Computed values

| compound | case | functional | remark | result |
|---|---|---|---|---|
| the gas-phase reaction Mg(acac)2(NCMe) → Mg(acac)2 + MeCN | NCMe: acetonitrile, acac: acetylacetonato | a collision-limit estimate on CCSD(T)//PBE0-D3(BJ) | not checked against measurements | log10 of an upper bound on the high-pressure rate constant in s⁻¹ (200 °C) 12.9 |
| gas-phase reaction [Zn(OSiMe3)2]2 → 2 Zn(OSiMe3)2 | - | a collision-limit estimate on r2SCAN-D4//PBE0-D3(BJ) | not checked against measurements | log10 of an upper bound on the high-pressure rate constant in s⁻¹ (200 °C) 3.9; log10 of an upper bound on the high-pressure rate constant in s⁻¹ (300 °C) 7.1; log10 of an upper bound on the high-pressure rate constant in s⁻¹ (400 °C) 9.3 |
| gas-phase reaction BMe2(NMe2) → BMe2 + NMe2 | - | a collision-limit estimate on CCSD(T)//PBE0-D3(BJ) | not checked against measurements | log10 of an upper bound on the high-pressure rate constant in s⁻¹ (200 °C) -37.1; log10 of an upper bound on the high-pressure rate constant in s⁻¹ (300 °C) -27.1; log10 of an upper bound on the high-pressure rate constant in s⁻¹ (400 °C) -20.1 |
| gas-phase reaction PdCl2(cod) → PdCl(cod) + Cl | cod: 1,5-cyclooctadiene | a collision-limit estimate on PBE0-D3(BJ) | not checked against measurements | log10 of an upper bound on the high-pressure rate constant in s⁻¹ (200 °C) -13.7; log10 of an upper bound on the high-pressure rate constant in s⁻¹ (300 °C) -8.2; log10 of an upper bound on the high-pressure rate constant in s⁻¹ (400 °C) -4.3 |
| gas-phase reaction Hf(OMe)4(OH2) → Hf(OMe)4 + H2O | - | a collision-limit estimate on PBE0-D3(BJ) | not checked against measurements; at the collision or kT/h limit | log10 of an upper bound on the high-pressure rate constant in s⁻¹ (300 °C) 13.1; log10 of an upper bound on the high-pressure rate constant in s⁻¹ (400 °C) 13.1 |
| gas-phase reaction InCl2(OSiMe3) → InCl2 + OSiMe3 | - | a collision-limit estimate on PBE0-D3(BJ) | not checked against measurements | log10 of an upper bound on the high-pressure rate constant in s⁻¹ (200 °C) -18.0; log10 of an upper bound on the high-pressure rate constant in s⁻¹ (300 °C) -11.4; log10 of an upper bound on the high-pressure rate constant in s⁻¹ (400 °C) -6.7 |
| gas-phase reaction SiH2(CO) → SiH2 + CO | - | a collision-limit estimate on r2SCAN-D4//PBE0-D3(BJ) | not checked against measurements | log10 of an upper bound on the high-pressure rate constant in s⁻¹ (200 °C) 0.3; log10 of an upper bound on the high-pressure rate constant in s⁻¹ (300 °C) 3.1; log10 of an upper bound on the high-pressure rate constant in s⁻¹ (400 °C) 5.1 |
| the gas-phase reaction Ru(CO)4(N2) → Ru(CO)3(N2) + CO | - | a collision-limit estimate on PBE0-D3(BJ) | not checked against measurements | log10 of an upper bound on the high-pressure rate constant in s⁻¹ (200 °C) 4.9; log10 of an upper bound on the high-pressure rate constant in s⁻¹ (300 °C) 7.2; log10 of an upper bound on the high-pressure rate constant in s⁻¹ (400 °C) 8.9 |